Simulation summary

[harmonic transition-state theory on rev-vdW-DF2] reaction chd* → cyclo[CH2CHCHCHCHCH]* + H* on Ru(0001) precovered with 9.8 O per nm², 1.02 nm² cell, chd: 1,3-cyclohexadiene (remark: this method missed its lab check on clean surfaces' barriers; any barrier to entering the layer is left out): decadic logarithm of the reactive sticking coefficient at 300 °C in the absence of blocking by the layer = 0.0
[harmonic transition-state theory on rev-vdW-DF2] reaction MoH2Cp2* → MoHCp2* + H* on Mo(110) precovered with 11.4 H per nm², 1.75 nm² cell (remark: this method missed its lab check on clean surfaces' barriers; may be too fast, as any rise to the separated fragments isn't counted): decadic logarithm of the reactive sticking coefficient at 300 °C in the absence of blocking by the layer = 0.0